First-principles data

r2SCAN run on SrRh2Ga2 (Fddd), (001) surface, ending in Rh over SrGa2 finished: outward displacement of the outermost Rh atoms relative to the slab centre = -0.16 angstrom
r2SCAN+rVV10 with HSE06 band edges run on ZnIn2Se2S2 (P1, No. 1), H interstitial, growth conditions most conducive to defect formation finished: E_f(q = +1, EF = E_VBM) = -0.09 eV, E_f(q = -1, EF = E_VBM) = 3.74 eV
r2SCAN run on Ta0.75Zr0.25Ir3 (Pm-3m, No. 221), random solid solution finished: average first-neighbour Ta–Ir interatomic distance = 2.76 angstrom, average first-neighbour Zr–Ir interatomic distance = 2.79 angstrom
r2SCAN+rVV10 with HSE06 band edges run on Mg2Cd3TeS4 (I-4m2, No. 119), missing Mg atom (remark: further charges may be stable) finished: no. of unpaired e⁻ (charge -1) = 1, no. of unpaired e⁻ (charge -2) = 0.00
HSE06 run on zincblende InP, pair made of Sn on the In site and Zn on the In site finished: M_tot (q = 0) = 0 μ_B
HSE06 run on rutile GeO2 (P42/mnm), Sb on Ge's site next to a vacancy of O finished: M_tot (q = +3) = 0 μ_B, M_tot (q = +1) = 0 μ_B
r2SCAN+U+rVV10 run on K4W2OCl10 (I4/mmm, No. 139), (114) facet, outermost layer OCl2 (out of OCl4), subsurface Cl, from the bulk band edges finished: valence band maximum below the vacuum level = 5.96 eV
r2SCAN+rVV10 with HSE06 band edges run on Rb2Te3 (Pnma, No. 62), F on the Te site, multiplicity 4, Wyckoff letter c, fractional position 0.24, 0.25, 0.78 finished: no. of unpaired e⁻ (charge +1) = 0.00, no. of unpaired e⁻ (charge 0) = 1, no. of unpaired e⁻ (charge -1) = 0.00
r2SCAN run on CrTi3S6 (R-3), (10-10) surface, ending in CrTi3S6 over CrTi3S6 finished: azimuthally averaged tensile surface stress = -0.3 N/m
r2SCAN run on Ag5SbS4 (Cmc21), (100) surface, ending in S over 2 Ag, from the bulk band edges finished: electron affinity (EA) = 4.29 eV
r2SCAN with HSE06 band edges run on Zn2Ge2AsP3 (C2, No. 5), missing P atom, Wyck. 2b, frac. coords. 0 0.76 0.5 (remark: further charges may be stable) finished: no. of unpaired e⁻ (charge 0) = 1, no. of unpaired e⁻ (charge -1) = 0.00
r2SCAN with HSE06 band edges run on beta-MgMoO4 (C2/m), Mo on Mg's site, site 4i at 0.2 0 0.36, in the growth that favours it most (remark: further charges may be stable) finished: E_f(q = -2, EF = E_VBM) = 12.49 eV
r2SCAN+rVV10 run on BaGeSiS4 (P2_1/m, No. 11), self-trapped hole (STH) finished: self-trapping energy = 0.30 eV, energy level above the valence band maximum = 0.79 eV, structural distortion energy ΔE_dist = 0.49 eV, activation energy for hopping = 0.06 eV
r2SCAN+rVV10 run on ordered Cd0.5Zn0.5Se (Cm, No. 8), (11-3) facet, outermost layer CdZnSe2, subsurface CdZnSe2, from the bulk band edges finished: valence band maximum below the vacuum level = 5.94 eV
r2SCAN run on CeCo3B2 (P6/mmm, No. 191), (0001) facet, outermost layer a half layer of CeB2, subsurface 3 Co finished: sphere-integrated magnetisation of the outermost cerium atoms = 1.07 μ_B
r2SCAN run on ScRh3Si7 (R-3c, No. 167), single arsenic impurity atom (remark: it replaces Si; with a chemical potential of 0.0 eV for the replaced atom) finished: solution energy relative to the elemental solute = 1.11 eV